DFT results

Formula; Space group; Case; Functional; Remark; Result
ordered Ga0.75Al0.25P; P-43m; Rh_Al defect, an ordered alloy; HSE; -; "r_min(Rh–P), charge state q = +2 2.26 Å; rhodium displacement from the lattice site in the +2 charge state 0.02 Å; r_min(Rh–P), charge state q = +1 2.28 Å; rhodium displacement from the lattice site in the +1 charge state 0.11 Å; r_min(Rh–P), charge state q = 0 2.28 Å; rhodium displacement from the lattice site in the 0 charge state 0.28 Å"
antiparallel bilayer of GaSe-type AlSe on ZrS2 with its upper layer shifted 1/6 of the cell's long diagonal from AbC CbbC stacking; -; sites lettered from the bottom, anions in capitals, strained to a common lattice, AbC AccA is at 1/3; r2SCAN+rVV10; not checked against measurements; "energy relative to AbC AccA stacking 41.17 meV per unit cell; spacing of the atomic planes bounding the van der Waals gap 3.506 Å; electrostatic potential jump from the vacuum below to the vacuum above 129.7 mV"